First-principles data

According to r2SCAN+rVV10, intermetallic BaNi3 (space group R-3m) (under uniaxial strain of -2% in the [0001] direction) has a DOS within ~0.2 eV of EF of 0.781 states/eV per atom, a mean Fermi speed of 3.211 10⁵ m/s, a strain energy of 3.034 meV/atom and a stress along the uniaxial loading direction (positive for tension) of -2.627 GPa. At the HSE level, intermetallic Li3Au (space group Fm-3m) shows a DOS within ~0.2 eV of EF of 0.291 states/eV per atom and a mean Fermi speed of 8.367 10⁵ m/s. At the HSEsol level, Sn8PbGe (tin lead germanide) (space group P4/m) (remark: doubtful) shows a DOS within ~0.4 eV of EF of 0.379 states/eV per atom. According to SG4, CsK2InCl6 (cesium potassium indium chloride) (space group R3) ((0001) biaxial strain, ε = +1%) has an average high-frequency dielectric constant of 2.485, a polarization-averaged long-wavelength refractive index of 1.577 and a linear birefringence (e-ray index minus o-ray index) of -0.008. At the r²SCAN level, CaLa2YRu (space group P4/mmm) shows an atomic volume of 35 Å³/atom. At the GGA-PBEsol level, ZnHg6Te7 (zinc mercury telluride) (space group R3m) shows a GH of 14.77 GPa, a Young's modulus E in the Hill approximation of 39.72 GPa, a stiffness matrix element C11 of 65.95 GPa, a stiffness matrix element C12 of 32.58 GPa, a stiffness matrix element C13 of 28.71 GPa and a stiffness matrix element C33 of 72.83 GPa. At the HSE level, epsilon1-Cu3Ge ((001) biaxial strain, ε = -1.5%) shows a calculated energy gap of 0.0 eV. At the HSE level, BeZn3Te4 (beryllium zinc telluride) (space group P-43m) shows a calculated energy gap of 2.7 eV.